formula, space group, case, method, remark, result
(101)-oriented Ti6CSb2 surface, "Fm-3m, cubic", slab thickness = 19.1 Å, HISS, -, average DOS within approximately ±0.2 eV of the Fermi level 0.544 states/eV per atom
MgSc4In3, Pmma, "neutral In vacancy (site 3 of 3), 32-atom cell, from the pure elements", HSE06 hybrid DFT, doubtful: it includes the strain energy of another functional's geometry, energy of formation 2.3 eV
Ba2Si3O8 (dibarium trisilicate), "P21/c, monoclinic", "(001) surface, slab thickness = 13.9 Å", r2SCAN+D4, -, electron affinity (EA) 1.6 eV
Ca2Ag3AlSn4, P-4m2, "neutral Ag interstitial, 30-atom cell", HISS, -, average DOS within approximately ±0.4 eV of the Fermi level 0.167 states/eV per atom